compound	space group	functional	magnetic moment per atom [μB per atom]
Cr8Co	I4/mmm	MS0	0.25